Simulation summary

formula & symmetry & theory & remark & result \\
\hline
Heusler DyPd2Sn & - & r²SCAN & - & relative increase in electrical resistivity with temperature at 300 K 0.34 % per K; 77 K resistivity 21 μΩ·cm; 300 K resistivity of a 8 nm line along the most conductive of the three axes 110 μΩ·cm; current-weighted carrier mean free path ℓ (300 K) 2.4 nm; τ_Drude (300 K) 2.8 fs; electronic thermal conductivity LσT at 300 K (Wiedemann–Franz) 8.5 W/m-K \\
GaCr3VTe8 & R3m & r²SCAN+rVV10 & - & average phonon frequency of the Ga atoms 160 cm-1; average phonon frequency of the Cr atoms 194 cm-1; average phonon frequency of the V atoms 168 cm-1; average phonon frequency of the Te atoms 108 cm-1 \\
BaCa3Si10O6N12 & P1 & r²SCAN & signs depend on the cell's orientation & Pockels tensor component r62 -0.18 pm/V; Pockels tensor component r22 -0.17 pm/V; Pockels tensor component r12 -0.12 pm/V; Pockels tensor component r21 0.11 pm/V; Pockels tensor component r32 0.09 pm/V; Pockels tensor component r43 -0.07 pm/V \\
YIr3B2 & P6/mmm & r²SCAN & - & maximum phonon wavenumber 726 cm-1; average phonon frequency 241 cm-1; Debye temp. (from avg. phonon frequency) 461 K; largest gap in the vibrational density of states (VDOS) 0 cm-1; ZPE 44.7 meV atom⁻¹; isochoric specific heat capacity (298 K) 0.188 J/g·K \\